Task: estimate the r2SCAN result for the (01-12) surface of Hf2VFe3 (R-3m) (ending in half a plane of VFe over Hf).
Answer: work function 3.85 eV